Calculated properties

crystal; case; theory; mean B–host bond length ⟨d⟩ at a site in the outermost atomic layer [Å]; ⟨d(B–host)⟩ for B in atomic layer 2 [Å]; average B–host bond length for B in the third atomic layer [Å]; mean B-host bond length, fourth atomic layer [Å]; mean length of the B atom's bonds to the host in the fifth atomic layer [Å]
clean AlN(11-20) surface; neutral B atom on Al's site, 1.07 nm² cell; r2SCAN+rVV10; 1.49; 1.65; 1.67; 1.67; 1.67